[DFT (PBEsol)] ordered Ga0.625Al0.375P (space group Pmm2, orthorhombic), Vac_P⁰ center (site 2 of 5), 32 atoms per supercell (remark: doubtful: the moment doesn't fit the electron count, so bands are partly filled on this k-mesh): net magnetic moment of the simulation cell (spin only) = 0.888 μ_B, largest atomic spin magnetic moment = 0.089 μ_B